DFT results

LAK on r2SCAN geometries predicts that an In atom (bonded to 5 O; 3.99 Å from the defect) at an O vacancy (charge 0; the missing O was bonded to 1 In, 1 Ga and 1 Zn; nearest metals Ga at 1.7 Å, In at 1.8 Å, Zn at 1.9 Å, Ga at 3.7 Å and In at 4.0 Å) in non-crystalline In–Ga–Zn oxide with [In]:[Ga]:[Zn] = 1:2:1 (remark: such values missed their lab check, which had only other elements; a learned potential made the glass) has a ¹¹⁵In C_Q of -242 MHz.